First-principles data

r2SCAN ΔSCF on r2SCAN+rVV10 geometries predicts that an N atom (in a molecule with no bond to the surface; bonded to H and 2 C) of intact adsorbed imidazole on amorphous SiO₂ with a surface OH density of 4.1 nm⁻² (adsorbate coverage of 0.69 per nm²) (remark: not checked against measurements; one small patch, and a learned potential made the glass; the surface is metastable, as it has a lower form) has a core-level N 1s binding-energy shift (relative to N bonded to H and 2 C in gaseous imidazole) of -0.25 eV, an initial-state part of the N 1s shift (relative to N bonded to H and 2 C in gaseous imidazole) of 0.56 eV and a final-state (screening) part of the N 1s shift (relative to N bonded to H and 2 C in gaseous imidazole) of -0.81 eV.
RPBE at r2SCAN's lattice predicts that C on Al's site in alpha-Al2O3 [R-3c] (charge +3, C1 but nearly C3 symmetry, local vibrational mode: the highest of 3) (remark: its lab check passed, but had no case like this) has a harmonic vibrational wavenumber of 1373 cm⁻¹.
PBE0-D3(BJ)//ωB97X-D3(BJ) gives the gas-phase dissociative electron attachment e⁻ + Si(nBu)Cl2 → Si(nBu)Cl + Cl⁻ (remark: not checked against measurements) a thermochemical threshold at 0 K of 0.00 eV.
HSE06 on r2SCAN+rVV10 geometries predicts that a free-standing ZrO₂ slab (parent phase: tetragonal P42/nmc, orientation: (001), cation layers: 5) (Miller indices referred to a 3.6 × 3.6 × 5.2 Å cell, clean surface) (remark: not checked against measurements; the k-mesh can miss a band edge) has an electron affinity from the bulk CBM, averaged over both surfaces of 3.11 eV.
ωB97M-V/SMD//B3LYP-D4 gives the aqueous etch step in which water, assisted by HF, cleaves the Si-Si bond of the Si cluster model Si(SiH₃)F₂-SiH₃ (associative attack at 1 molar etchant, with 3 more water molecules included explicitly) (remark: this method missed its lab check) a Gibbs energy ΔG of the post-reactive complex relative to the reactants at infinite separation (25 °C) of -95.4 kJ/mol.
LAK on r2SCAN geometries gives a Ga atom (bonded to 4 O; to 5 O without the defect; 3.77 Å from the defect) at an O vacancy holding one H (charge -1; as H on metal; the missing O was bonded to 1 In and 3 Zn; nearest metals In at 1.4 Å, Zn at 2.2 Å, Zn at 2.4 Å, Zn at 3.0 Å and In at 3.2 Å) in InGaZnO₄ in the amorphous phase (remark: such values missed their lab check; a learned potential made the glass; metals trap two of the electrons, and in HSE06 such forms are almost never as stable as charge +1; includes a lasting rearrangement of the glass) a ⁷¹Ga quadrupole coupling constant (C_Q) of 27.8 MHz.
PBE0-D3(BJ)//ωB97X-D3(BJ) gives the gas-phase dissociative ionization e⁻ + CrO2H(OiPr) → Cr(O)H(OiPr)⁺ + O + 2 e⁻ (remark: not checked against measurements; the double hybrid and the other functionals disagree) a thermochemical threshold at 0 K of 13.25 eV.
optB88-vdW//rev-vdW-DF2 gives the H-transfer step from adsorbed AlH₂F to the W(110) surface, AlH₂F* → AlHF* + H* (remark: this method puts whole depositions too far uphill) a ΔEr (each adsorbed species calculated separately) of -0.13 eV.
PBE0-D3(BJ) gives the gas-phase reaction HfCl3(NC4H8) → HfCl3 + NC4H8 (NC4H8: pyrrolidino) a Hf-N bond distance to the departing ligand in the reactant complex of 1.965 Å, a summed Wiberg-Mayer bond order to the departing ligand of 1.13, an inverse compliance constant of the breaking bond of 379 N/m, a sum of Bader atomic charges over the leaving ligand in the reactant of -0.47 e and a ΔE_elec for dissociation into unrelaxed fragments of 431 kJ/mol.
HSE06 gives polar orthorhombic (Pca21) ZrO2 with Sm on 12.5% of the cation sites and compensating vacancies on 3.12% of the O sites (stress-free, one quasi-random Zr28Sm4O62 cell, single domain, axis 1 the long one and 3 along the polarization as counted from fluorite) (remark: not checked against measurements; a more distorted form of the stress-free polar phase is lower) a stiffness matrix element C44 of 71 GPa, a stiffness matrix element C55 of 60 GPa and a stiffness matrix element C66 of 93 GPa.
binary-encounter-Bethe (BEB) theory on Hartree-Fock orbitals with an ωB97M-V threshold gives gaseous SiH3(NC4H8) (name: (pyrrolidino)silane) (remark: not checked against measurements) a maximum total ionisation cross section by electron impact of 16.1 Å² and an electron ionization (EI) cross-section peak energy of 73 eV.
transition-state theory on HSE06//r2SCAN+rVV10 with r2SCAN+rVV10's prefactor predicts that a lone W ad-atom directly on AlN(10-10), with no layer in between (remark: the same calculation in r2SCAN+rVV10 missed its lab check on barriers; assumes that the spin changes freely along the path) has a jump rate per path along the easiest diffusion direction at 25 °C of 3.5e+07 s⁻¹, a jump rate per path along the easiest diffusion direction at 100 °C of 3.5e+08 s⁻¹, a jump rate per path along the easiest diffusion direction at 250 °C of 4.9e+09 s⁻¹ and a jump rate per path along the easiest diffusion direction at 400 °C of 2.1e+10 s⁻¹.
r2SCAN+rVV10 predicts that the reaction NH3(g) + CH3* → NH2* + CH4(g) (exchange with a surface group; the molecule's H atom bonds to the surface group's C atom, and the rest of the molecule stays on the surface) at a surface Ga atom on otherwise uncovered (10-10) surface of Al₀.₂₅Ga₀.₇₅N (adjacent N-H group, surface supercell of 1.29 nm²) (remark: not checked against measurements; one random arrangement of the alloy) has a reactant adsorption energy (negative if bound) of -1.70 eV, a net reaction energy including product desorption, from separated reactants to separated products of -0.47 eV, a ΔE_rxn from the separated reactants to the adsorbed products, prior to desorption of -0.75 eV and a desorption energy E_des (gaseous product) of 0.28 eV.
PBE0-D3(BJ)//ωB97X-D3(BJ) gives the gas-phase DI channel e⁻ + InHBr₂ → 2e⁻ + InHBr⁺ + Br (remark: not checked against measurements) a thermochemical threshold at 0 K of 10.64 eV.
LAK on r2SCAN+rVV10 geometries predicts that 2H-MoTe2 (P63/mmc) with Nb on 12.5% of the Mo sites (1.6×10²¹ cm⁻³) (bulk layered crystal, periodic array of neutral dopants, at the undoped r2SCAN+rVV10 lattice, no spin-orbit coupling) (remark: the same calculation in HSE06 missed its lab check; the band is ill-defined at some k-points; the sampled k-points may miss some valleys) has a hole optical effective mass of 1.52 mₑ and a plasma energy Ep without background dielectric screening of 1.21 eV.
DD-PBE0 on HSE06 geometries gives the complex formed by a N vacancy and Ti at the Si position in β-Si₃N₄ [P6₃/m] (charge -2, spin 1/2, on the N site with 3 Si at a mean 1.74 Å, about Cs symmetry, nucleus: Ti with 3 N at 2.00 to 2.02 Å, part of the defect and with the most spin) a site spin magnetisation (Voronoi-cell integration) of 0.829 electrons.
RPBE + a wind-force scattering model predicts that the jump of one solute Pt atom into a neighboring Mo vacancy in Mo [Im-3m] (2.73 Å jump with fractional vector 0.5, 0.5, 0.5) (remark: the same calculation in r2SCAN missed its lab check; its sign is often wrong in transition metals) has an electromigration wind-force coefficient K, Z*_wind × ρ, with j parallel to the jump vector (negative = force in the direction of electron flow) of -174 μΩ-cm.
one-shot HSE06 on r2SCAN+rVV10 orbitals and geometries predicts that an isolated slab of 10 cation layers cleaved from bulk rutile TiO₂ (P42/mnm) along the (001) plane (cell: 2×2, cell area: 84 Å², H₂O uptake: 2 per face per cell) (remark: this method missed its lab check; sensitive to the arrangement of H; the k-mesh can miss a band edge) has an IP (bulk VBM, average of both sides) of 7.74 eV.
DD-PBE0 predicts that F on O's site in amorphous In-Ga-Zn oxide (In:Ga:Zn = 1:1:2) (at an O site originally bonded to Ga at 1.92 Å, Zn at 1.94 Å, Zn at 2.03 Å, In at 2.20 Å, Fermi level at the conduction band minimum, against ½F2 and ½O2) (remark: a learned potential made the glass; not checked against measurements; one site in one model; the ion has left its site, so it's more like an interstitial near a neutral vacancy; includes a lasting rearrangement of the glass) has a formation energy of the defect in the -1 charge state of 0.45 eV.
PBE0-D3(BJ) predicts that the gas-phase reaction Ta(NtBu)(NEtMe)3 + NH3 → Ta(NtBu)(NH2)(NEtMe)2 + HNEtMe (remark: not checked against measurements; the barrier from the reactants' complex may be much higher) has an apparent enthalpy barrier of the single step at 298 K, relative to infinitely separated reactants of 21.7 kJ/mol and an activation entropy at 298 K and 1 bar for a single step, relative to separated reactants of -171 J/(mol K).
rev-vdW-DF2 gives the reaction Sc(Me-amd)3(g) + 3/2 [AlI3]2(g) + 3 H2(g) → Al3Sc(s) + 3 CH3CHNCH3(g) + 3 HCN(g) + 9 HI(g) (Me-amd: N,N'-dimethylacetamidinate) (remark: this method missed its lab check, putting depositions too far uphill) a ZPE-uncorrected reaction energy (electronic energies only) of 17.78 eV, a ΔrG at 200 °C, pi = 1 bar for every gas of 10.03 eV, a ΔrG at 300 °C, pi = 1 bar for every gas of 8.63 eV and a ΔrG at 400 °C, pi = 1 bar for every gas of 7.25 eV.
r²SCAN predicts that an O atom (bonded to 4 In; 3.67 Å from the defect) at an O vacancy (charge +2; the missing O was bonded to 4 In; nearest metals In at 2.1 Å, In at 2.2 Å, In at 2.9 Å, In at 3.0 Å and In at 3.9 Å) in In₂O₃ in the amorphous phase (remark: not checked against measurements; a learned potential made the glass; without the cell's charged background, about 0.2 eV higher per unit of positive charge; with the core hole its sign may differ) has an O 1s binding energy shift in the initial-state approximation, relative to the O mean in the pristine film of 0.32 eV and an O 1s binding energy shift without final-state effects, relative to the same atom in the absence of the defect of -0.13 eV.
HISS predicts that a near-interface Si dangling bond with three O neighbours in SiO₂/Si(001) (model 2) (2.6 Å deep in amorphous SiO₂ measured from interface 1, Fermi level at the VBM of Si, H₂ molecules as reservoir) (remark: one site in one model; its depth differs with its charge; not checked against measurements) has a formation energy in charge state +1, referenced to the H-passivated site of 2.00 eV.
r2SCAN+rVV10 gives the reaction Ge-H* + Sn(NMe2)4 → Ge-Sn(NMe2)3* + HNMe2 (ligand exchange on a hydrogen-ended surface) on H-passivated Ge(100)-(2×1), each dimer atom bonded to one H (1.28 nm² supercell) a Sn-Ge bond length of the newly formed bond in the product of 2.62 Å.